[GGA-PBEsol] TaMoTe4, 2D form: mean density of states in a window of roughly ±0.2 eV centred on E_F = 0.729 states/eV per atom